According to HSE06-D3(BJ)//r2SCAN+rVV10, the etch reaction MgCl2(s) + 2 CH3SH(g) → Mg(SCH3)2(g) + 2 HCl(g) of MgCl₂ bulk (R-3m) (remark: only r2SCAN+rVV10 has a lab check's verdict) has an overall reaction energy per atom removed of 4.51 eV.